Relaxed structures from a DFT study of CH2 adsorbed on Si-terminated IrSi(011) (axes b < a < c) precovered with 8.9 CH3 per nm²

They can include metastable forms and reference structures, such as a clean host or a free molecule. Learned potentials proposed many of the starting structures, and made any amorphous part.

A slab (C15H44Ir48Si48), relaxed in rev-vdW-DF2 with the first 48 atoms held:
155
Lattice="13.176 0 0 -5.5698 11.9409 0 0 0 22.5" pbc="T T F"
Si 6.923 2.416 6
Si -0.296 2.818 6
Si 2.237 5.401 6
Si 8.194 5.803 6
Si -2.449 8.386 6
Si 3.507 8.788 6
Si 6.04 11.371 6
Si -1.179 11.774 6
Ir 0.398 0.6 6.788
Ir 4.62 2.107 6.788
Ir 8.888 3.585 6.788
Ir -0.066 5.092 6.788
Ir 4.201 6.571 6.788
Ir 8.423 8.078 6.788
Ir -0.485 9.556 6.788
Ir 3.737 11.063 6.788
Ir 6.696 0.194 7.05
Ir 10.963 1.672 7.05
Ir 2.009 3.179 7.05
Ir 6.277 4.657 7.05
Ir -2.677 6.164 7.05
Ir 1.59 7.643 7.05
Ir 5.812 9.15 7.05
Ir -3.096 10.628 7.05
Si 2.703 0.961 7.837
Si 8.66 1.364 7.837
Si 11.193 3.947 7.837
Si 3.973 4.349 7.837
Si 6.506 6.932 7.837
Si -0.713 7.334 7.837
Si 1.82 9.917 7.837
Si 7.777 10.319 7.837
Si 12.434 0.724 8.916
Si 5.215 1.126 8.916
Si 7.747 3.709 8.916
Si 0.528 4.111 8.916
Si 3.061 6.694 8.916
Si 9.018 7.096 8.916
Si -1.625 9.68 8.916
Si 4.331 10.082 8.916
Ir 10.131 0.415 9.704
Ir 1.222 1.894 9.704
Ir 5.444 3.401 9.704
Ir 9.712 4.879 9.704
Ir 0.758 6.386 9.704
Ir 5.025 7.864 9.704
Ir -3.929 9.371 9.704
Ir 0.339 10.849 9.704
Ir 3.316 0.01 9.921
Ir 7.504 1.479 9.911
Ir 11.789 2.946 9.941
Ir 2.82 4.474 9.935
Ir 7.107 5.939 9.939
Ir -1.871 7.446 9.926
Ir 2.415 8.913 9.923
Ir 6.615 10.44 9.932
Si 2.619 11.219 10.643
Si 3.515 2.294 10.68
Si 9.51 2.628 10.683
Si -1.191 5.251 10.685
Si 4.833 5.62 10.677
Si 7.288 8.245 10.686
Si 0.141 8.59 10.68
Si -4.552 11.592 10.652
Si 6.048 2.442 11.812
Si -0.826 10.895 11.823
Si 0.078 1.989 11.864
Si 8.58 5.001 11.869
Si 1.36 5.393 11.862
Si 3.905 7.994 11.867
Si -3.346 8.359 11.866
Si 5.113 11.383 11.871
Ir -3.127 10.657 12.384
Ir 6.639 0.203 12.546
Ir 2.018 3.158 12.6
Ir -2.682 6.185 12.648
Ir 1.635 7.647 12.618
Ir 3.126 10.22 12.642
Ir 7.452 11.664 12.643
Ir 4.099 1.175 12.716
Ir 10.989 1.66 12.673
Ir 8.355 2.706 12.659
Ir -0.614 4.227 12.66
Ir 6.316 4.647 12.666
Ir 3.681 5.693 12.652
Ir 7.848 7.232 12.666
Ir -1.048 8.659 12.653
Ir 5.795 9.203 12.655
Si 8.919 0.506 13.608
Si 1.847 0.776 13.61
Si 4.307 3.504 13.621
Si 10.284 3.895 13.624
Si -0.338 6.477 13.607
Si 5.582 6.897 13.627
Si 8.194 9.498 13.575
Si 0.84 9.876 13.602
C 5.583 0.94 14.175
C 1.364 3.632 14.597
C 7.112 4.386 14.641
C -3.154 6.849 14.637
C 2.379 7.453 14.624
C 11.714 1.322 14.672
H 6.036 1.804 14.669
H 0.256 3.73 14.676
H 3.264 8.08 14.741
C 5.33 9.803 14.664
H 12.243 0.353 14.77
H 8.002 5.008 14.763
H 8.936 6.793 14.841
H -2.853 7.897 14.751
H 5.464 10.88 14.766
H 5.142 0.263 14.915
H -0.735 2.092 14.943
H 7.404 3.338 14.856
H 1.775 4.6 14.895
H 2.679 6.415 14.859
H 4.284 9.583 14.931
H 1.641 2.882 15.339
H 10.911 1.311 15.413
H 6.392 4.675 15.404
H -2.652 6.26 15.4
H 1.645 7.754 15.369
H 5.972 9.303 15.389
C 8.711 0.419 15.504
C 1.878 0.592 15.506
C 4.251 3.452 15.529
C 10.205 3.833 15.534
C -0.287 6.295 15.511
C 5.49 6.874 15.538
C 8.361 9.455 15.478
C 0.666 9.908 15.504
H 7.685 0.074 15.676
H -3.342 11.508 15.679
H 3.634 2.609 15.846
H 9.662 2.933 15.836
H -0.935 5.466 15.813
H 0.092 9.035 15.838
H -3.754 9.486 15.76
H 3.796 4.366 15.937
H 5.021 5.945 15.879
H 0.716 6.073 15.886
H 4.902 7.7 15.947
H 7.926 8.539 15.898
H 7.862 10.32 15.935
H 0.125 10.797 15.851
H 0.899 0.716 15.99
H 2.596 1.257 16
H 8.814 1.391 16.003
H 5.233 3.32 15.994
H 11.211 3.769 15.972
H 9.685 4.685 15.984
H 6.5 6.926 15.975
H -0.648 7.204 16.015
H 1.645 9.895 16.005
H 3.827 11.65 15.986

A slab (C14H42Ir48Si48), relaxed in rev-vdW-DF2 with the first 48 atoms held:
152
Lattice="13.176 0 0 -5.5698 11.9409 0 0 0 22.5" pbc="T T F"
Si 6.923 2.416 6
Si -0.296 2.818 6
Si 2.237 5.401 6
Si 8.194 5.803 6
Si -2.449 8.386 6
Si 3.507 8.788 6
Si 6.04 11.371 6
Si -1.179 11.774 6
Ir 0.398 0.6 6.788
Ir 4.62 2.107 6.788
Ir 8.888 3.585 6.788
Ir -0.066 5.092 6.788
Ir 4.201 6.571 6.788
Ir 8.423 8.078 6.788
Ir -0.485 9.556 6.788
Ir 3.737 11.063 6.788
Ir 6.696 0.194 7.05
Ir 10.963 1.672 7.05
Ir 2.009 3.179 7.05
Ir 6.277 4.657 7.05
Ir -2.677 6.164 7.05
Ir 1.59 7.643 7.05
Ir 5.812 9.15 7.05
Ir -3.096 10.628 7.05
Si 2.703 0.961 7.837
Si 8.66 1.364 7.837
Si 11.193 3.947 7.837
Si 3.973 4.349 7.837
Si 6.506 6.932 7.837
Si -0.713 7.334 7.837
Si 1.82 9.917 7.837
Si 7.777 10.319 7.837
Si 12.434 0.724 8.916
Si 5.215 1.126 8.916
Si 7.747 3.709 8.916
Si 0.528 4.111 8.916
Si 3.061 6.694 8.916
Si 9.018 7.096 8.916
Si -1.625 9.68 8.916
Si 4.331 10.082 8.916
Ir 10.131 0.415 9.704
Ir 1.222 1.894 9.704
Ir 5.444 3.401 9.704
Ir 9.712 4.879 9.704
Ir 0.758 6.386 9.704
Ir 5.025 7.864 9.704
Ir -3.929 9.371 9.704
Ir 0.339 10.849 9.704
Ir 7.505 1.477 9.934
Ir -1.378 2.958 9.931
Ir 2.814 4.468 9.926
Ir 7.116 5.935 9.859
Ir -1.871 7.459 9.931
Ir 2.429 8.919 9.861
Ir 6.625 10.439 9.938
Ir -2.265 11.912 9.937
Si 3.492 2.275 10.694
Si 9.519 2.634 10.673
Si -1.197 5.262 10.688
Si 4.83 5.625 10.65
Si 7.3 8.227 10.69
Si 0.149 8.605 10.656
Si 2.62 11.209 10.69
Si -4.543 11.591 10.684
Si 0.121 2.049 11.877
Si 6.043 2.422 11.871
Si 8.589 5.022 11.882
Si 1.332 5.414 11.875
Si 3.91 7.997 11.889
Si -3.351 8.428 11.87
Si -0.776 10.987 11.866
Si 5.175 11.409 11.87
Ir 6.27 4.744 12.393
Ir 1.591 7.722 12.41
Ir 11.02 1.72 12.634
Ir 8.325 2.726 12.633
Ir 3.634 5.734 12.627
Ir -2.678 6.233 12.641
Ir -1.018 8.698 12.637
Ir 5.812 9.194 12.634
Ir 6.694 0.217 12.663
Ir 4.075 1.29 12.681
Ir 2.027 3.247 12.675
Ir -0.636 4.272 12.679
Ir 7.868 7.248 12.686
Ir 3.208 10.24 12.68
Ir -3.032 10.662 12.662
Ir 7.498 11.692 12.67
Si 9.036 0.555 13.615
Si 1.796 0.954 13.642
Si 4.418 3.57 13.565
Si 10.21 3.94 13.602
Si -0.303 6.531 13.575
Si 5.61 6.825 13.596
Si 8.133 9.495 13.632
Si 0.969 9.803 13.6
C 11.797 1.582 14.633
C 5.156 9.651 14.632
C -2.196 10.416 14.629
C 6.142 0.757 14.663
H -0.467 2.18 14.704
C 1.683 3.894 14.694
C 9.991 6.784 14.654
H -1.277 10.998 14.731
H 5.043 0.856 14.776
H 1.976 4.948 14.786
H -3.016 7.853 14.797
H 4.068 9.473 14.78
H 12.056 0.542 14.905
H 6.568 1.739 14.897
H 8.927 6.58 14.881
H -1.943 9.365 14.857
H 5.363 10.701 14.856
H 0.618 3.82 14.963
H 6.466 0.032 15.412
H 11.095 1.953 15.38
H 2.256 3.308 15.413
H -2.588 6.238 15.387
H 5.658 9.039 15.38
H -2.894 10.749 15.395
C 9.053 0.417 15.521
C 4.661 3.501 15.456
C 9.82 3.944 15.469
C -0.133 6.482 15.475
C 5.525 6.685 15.49
C 8.125 9.396 15.54
C 1.031 9.567 15.493
C 1.688 0.929 15.553
H 1.52 8.595 15.649
H 5.735 3.551 15.686
H 8.98 4.628 15.651
H 5.819 5.66 15.737
H 9.495 2.946 15.778
H 0.926 6.526 15.762
H 3.016 11.411 15.809
H 10.06 0.419 15.948
H 1.087 1.754 15.948
H 4.263 2.571 15.883
H 4.163 4.348 15.945
H -0.559 5.554 15.882
H 4.503 6.856 15.864
H -0.647 7.337 15.936
H 7.647 8.461 15.852
H -4.354 11.938 15.887
H 2.689 0.99 16.007
H 8.478 1.23 15.986
H 6.205 7.356 16.027
H -4.049 9.4 15.98
H 0.034 9.531 15.952
H 7.553 10.232 15.971
H 1.621 10.32 16.027
H 10.663 4.25 16.108
